Simulation summary

When O1 Ti2 Zr2 [P4/mmm, tetragonal] ((110)-plane biaxial strain: -1.6%) is calculated with r2SCAN, the computed bandgap is 0.00 eV.
We ran r2SCAN+rVV10+SOC on C12 Zr1 [Fm3̄m, cubic] (lattice fixed to that of ZrB₁₂) and found that its computed bandgap is 0.00 eV.